First-principles data

Ca3Ag4Ga2 (C2/m, no. 12) was studied in r2SCAN, where its enthalpy of formation equals -0.35 eV/atom.
Within r2SCAN+rVV10, CsHgBr2F (P21/m) is found to have an enthalpy of formation of -1.53 eV/atom.
Within r2SCAN+U, TiV2O6 (C2/m, no. 12) is found to have an enthalpy of formation of -2.65 eV/atom.
Within r2SCAN, ErTl (Pm-3m, no. 221) is found to have an enthalpy of formation of -0.41 eV/atom.
Sc3RhSi3 (C2/m, no. 12) was studied in r2SCAN, where its enthalpy of formation equals -0.99 eV/atom.
Within r2SCAN, Y4Mg5Sn6 (Cmc2_1, no. 36) is found to have an enthalpy of formation of -0.57 eV/atom.
Within r2SCAN, BaGa2Ge2O8 (C2/c, no. 15) is found to have an enthalpy of formation of -2.20 eV/atom.
BaGaF5 (P2_1, no. 4) was studied in r2SCAN, where its enthalpy of formation equals -3.52 eV/atom.
Li3Ni4Ge4 (I-43m, no. 217) was studied in r2SCAN, where its enthalpy of formation equals -0.32 eV/atom.
Y5IrCu4 (P4/mmm) was studied in r2SCAN, where its enthalpy of formation equals -0.35 eV/atom.
YMg11In (C2/m, no. 12) was studied in r2SCAN, where its enthalpy of formation equals -0.07 eV/atom.
Within r2SCAN+U, LiCuSbO4 (Imma, no. 74) is found to have an enthalpy of formation of -1.59 eV/atom.
Bi2ZnCrO6 (P1, no. 1) was studied in r2SCAN+U, where its enthalpy of formation equals -1.62 eV/atom.
Within r2SCAN, AuZn2Sn (Cm, no. 8) is found to have an enthalpy of formation of -0.01 eV/atom.
La2CoCu (Amm2) was studied in r2SCAN, where its enthalpy of formation equals -0.02 eV/atom.
Hg2UF6 (P-31m) was studied in r2SCAN+rVV10, where its enthalpy of formation equals -2.83 eV/atom.
InZrS2 (R-3m, no. 166) was studied in r2SCAN+rVV10, where its enthalpy of formation equals -1.32 eV/atom.
SrIn2 (P63/mmc) was studied in r2SCAN, where its enthalpy of formation equals -0.62 eV/atom.
Within r2SCAN+rVV10, C12H13ClN2O4 (P2_1, no. 4) is found to have an enthalpy of formation of -0.36 eV/atom.
Within r2SCAN, MoCr2PtN (P4/mmm, no. 123) is found to have an enthalpy of formation of -0.42 eV/atom.
PrEuCuS3 (Pnma) was studied in r2SCAN, where its enthalpy of formation equals -1.91 eV/atom.
Within r2SCAN, LiMoRuGa (F-43m) is found to have an enthalpy of formation of -0.26 eV/atom.
NaCrP2S6 (P2_1/c, no. 14) was studied in r2SCAN, where its enthalpy of formation equals -0.72 eV/atom.
Within r2SCAN, CoPt2Ge4 (C2/m) is found to have an enthalpy of formation of -0.27 eV/atom.